Simulation summary

Calculations on a B atom (in BCl2; bonded to 2 Cl, and to Si of the surface) of reacted BCl3 (split into BCl2 (on Si) and Cl (on Si)) on clean Si(111) 2×2, adatom/rest-atom reconstructed (coverage 0.65 × 10¹⁴ cm⁻²) with r²SCAN ΔSCF on r²SCAN+rVV10 geometries (remark: not checked against measurements; the real surface's full reconstruction is left out; other products may be lower) yield an initial-state B 1s chemical shift referenced to B bonded to 3 Cl atoms in the free BCl3 molecule of -1.31 eV.